Calculated properties

With DFT-HSE06, we obtain for the (100) surface plane of Tl2BeSiTe4 (space group I-42m, tetragonal) (12.5 Å thin film) a computed smallest valence-to-conduction band gap at the same k-point of 1.075 eV. With SevenNet-l3i5 (machine-learned potential), we obtain for the (10-10) surface plane of Al3CoNb2 (space group P63/mmc, hexagonal) (4.4 Å thin film) a specific surface energy of 1.83 J m-2. Calculations on the (100) surface plane of SrAs (space group Immm, orthorhombic) (9.1 Å thin film) with DFT-PBEsol yield an EA of 2.77 eV. With DFT-HSE06, we obtain for a neutral In vacancy (site 3 of 3) in Au2In3Sn (space group P-4m2) (24-atom cell) a density of states N(E) averaged over approximately EF ± 0.4 eV of 0.301 states/eV per atom. With DFT-r2SCAN, we obtain for a neutral H interstitial in Pd2P (space group P31m) (27-atom cell) a density of states N(E) averaged over approximately EF ± 0.4 eV of 0.438 states/eV per atom. Calculations on the (100) surface plane of Cu2CoZr (space group I4/mmm, tetragonal) (3.6 Å thin film) with DFT-PBEsol yield a density of states N(E) averaged over approximately EF ± 0.2 eV of 1.011 states/eV per atom. Calculations on the (10-10) surface of MgAu4CuAl2 (space group R-3m) (6.4 Å film) with vdW-DF3-opt1 (remark: doubtful: it includes the strain energy of another functional's geometry) yield a specific surface energy of 1.18 J m-2. With DFT (LDA), we obtain for the (0001) surface plane of Mo3W4Nb2 (space group P-3m1, trigonal) (8.2 Å thin film) a work function φ of 4.52 eV. With DFT-PBEsol, we obtain for Al4Ir5Mo (space group P4/mmm, tetragonal) (remark: doubtful) a density of states N(E) averaged over approximately EF ± 0.4 eV of 0.285 states/eV per atom. With optB88-vdW, we obtain for the (110) surface plane of aluminium tetraoxycarbide (space group Cmc21, orthorhombic) (9.6 Å thin film) a computed smallest valence-to-conduction band gap at the same k-point of 0.209 eV. With DFT-r2SCAN, we obtain for the (010) surface plane of ScLaC (space group Pmmn, orthorhombic) (9.2 Å thin film) a mean distance to the closest neighbouring atom of 2.337 angstrom, a slab thickness between the outermost nuclei of 7.079 angstrom and a smallest interatomic separation of 2.188 angstrom. With DFT-PBEsol, we obtain for the (100) surface of V2PtSi2 (space group P4/mbm) (12.4 Å film) a density of states N(E) averaged over approximately EF ± 0.2 eV of 0.874 states/eV per atom, a spin polarisation of the electronic states near the Fermi level of 1.02 % and a maximum site-projected spin moment of 1.411 μB. Calculations on Cd2BaK2Te4 (space group P-1, triclinic) with DD-RSH-CAM yield a computed maximum bandgap in the neighbourhood of the Fermi energy of 2.572 eV and a computed energy of the lowest unoccupied state relative to the highest occupied state of 2.572 eV. With HISS, we obtain for the (11-20) surface of Mg2CdZnTe4 (space group R3m) (11.2 Å film) an EA of 3.22 eV. Calculations on the (100) surface plane of TiMnLaGe2 (space group I-4m2, tetragonal) (4.1 Å thin film) with DFT-PBEsol (remark: doubtful) yield a specific surface energy of 1.64 J m-2. With HISS, we obtain for a neutral H interstitial in Y5S6 (space group C2/m) (33-atom cell) a density of states N(E) averaged over approximately EF ± 0.4 eV of 0.272 states/eV per atom. Calculations on the (100) surface plane of IrTaSr (space group P4/nmm, tetragonal) (6.8 Å thin film) with MVS yield a density of states N(E) averaged over approximately EF ± 0.2 eV of 1.151 states/eV per atom. With r2SCAN+SOC, we obtain for neutral V_B (site 1 of 3) in Ir3Mo2B5 (space group Imm2, orthorhombic) (supercell size: 50 atoms, reference: pure elements) (remark: doubtful: it includes the strain energy of another functional's geometry) a ΔEf of 1.42 eV. With DFT-r2SCAN, we obtain for HgLiKF6 (space group P312, trigonal) a density of states N(E) averaged over approximately EF ± 0.2 eV of 1.128 states/eV per atom. Calculations on V4CrMn (space group P4/mmm) with DFT-PBEsol (remark: without LO-TO splitting) yield a maximum zone-center phonon frequency (no LO-TO splitting) of 331 1/cm. Calculations on ZrKSe2F (space group P21/m, monoclinic) with HISS yield a computed VBM–CBM gap of 2.33 eV. Calculations on TaHfSi (space group P4/nmm, tetragonal) with WC yield a density of states N(E) averaged over approximately EF ± 0.2 eV of 0.409 states/eV per atom. Calculations on Cd2MgS3 (space group Immm, orthorhombic) with DFT-r2SCAN yield a computed VBM–CBM gap of 1.20 eV. Calculations on Ge_C (next to 3 Si and 1 Ta) in Ti2TaSiC4 (space group P3m1, trigonal) (substitution level 1/16) with HSE12s yield a density of states N(E) averaged over approximately EF ± 0.4 eV of 0.171 states/eV per atom.